Calculated properties

Compound	System	Functional	Remark	ΔE, separated reactants → adsorbed products [eV]	Reaction energy from the separated reactants to the separated products [eV]
bare C54-phase TiSi2(001)	reaction [C6H6N]* + MoCl5 → Cl* + [C6H6N]MoCl4 at a full inhibitor layer of aniline (bound by aniline → C6H6N* + H*; 4.5 per nm²), lateral cell area: 1.57 nm²	rev-vdW-DF2//r2SCAN+rVV10	not checked against measurements; the slab has a lower form	1.11	-0.63